Calculated properties

[a mean-field microkinetic model on optB88-vdW//rev-vdW-DF2 (worse than guessing on published processes)] Cp2MoCl2/Si2H6 thermal ALD process for Mo on a Mo(110) surface, doses: 10 Pa for 2 s then 100 Pa for 10 s, with 5 s purges (remark: this model missed its lab check; the precursor already loosens a ligand as it lands; the model has no sink for the precursor's carbon, so any that stays limits growth; no growth of Mo, with solid C favoured; that may be false, as this functional puts deposition too far uphill): net Mo loading per cycle at T = 100 °C = 0.00 atoms/nm², net Mo loading per cycle at T = 200 °C = 0.00 atoms/nm²
[a mean-field microkinetic model on RPBE//rev-vdW-DF2 (worse than guessing on published processes)] thermal ALD of MoSi2 from MoF6 followed by SiCl4 and then H2 on the Si-terminated h-MoSi2(10-11) surface, doses: 10 Pa for 2 s then 100 Pa for 10 s then 100 Pa for 10 s, with 5 s purges (remark: this model missed its lab check; saturation is unsure, as dense layers rebuild the surface; no growth of MoSi2; that may be false, as this functional puts deposition too far uphill): net Mo loading per cycle at T = 400 °C = 0.052 atoms/nm², net Si loading per cycle at T = 400 °C = 0.00 atoms/nm²
[a mean-field microkinetic model on r2SCAN+rVV10//rev-vdW-DF2 (worse than guessing on published processes)] thermal ALD of Mo5Si3 on Si-terminated Mo5Si3(110) from MoO2Cl2, then SiH2I2, doses: 10 Pa for 2 s then 100 Pa for 10 s, with 5 s purges (remark: this model missed its lab check; some by-products' volatility is assumed; saturation is unsure, as dense layers rebuild the surface; no growth of Mo5Si3, with solid SiO2 favoured; that may be false, as this functional puts deposition too far uphill): net Mo loading per cycle at T = 100 °C = 0.00 atoms/nm², net Si loading per cycle at T = 100 °C = 0.00 atoms/nm², net Mo loading per cycle at T = 200 °C = 0.00 atoms/nm², net Si loading per cycle at T = 200 °C = 0.00 atoms/nm², net Mo loading per cycle at T = 300 °C = 0.00 atoms/nm², net Si loading per cycle at T = 300 °C = 0.00 atoms/nm²